Task: estimate the ωB97M-V//r²SCAN+rVV10 result for the reaction O-H* + Mo(NtBu)2(NMe2)2 → O-Mo(NtBu)2(NMe2)* + HNMe2 (Mo(NtBu)2(NMe2)2 = bis(tert-butylimido)bis(dimethylamido)molybdenum) at a full inhibitor layer of (dimethylamino)trimethylsilane (bound by SiMe3(NMe2) + H* → SiC3H9* + C2H7N; 2.8 per nm²), less one molecule per cell, on amorphous SiO2 with 4.1 OH per nm² (1.45 nm² cell) (remark: not checked against measurements; one patch of a glass that a learned potential made; the slab has a lower form).
Answer: transition-state energy (relative to the separated reactants) -0.79 eV, activation barrier (from the adsorbed state) 0.07 eV, reaction energy (from the separated reactants to the adsorbed products) -1.50 eV and reaction energy (from the separated reactants to the separated products) -0.94 eV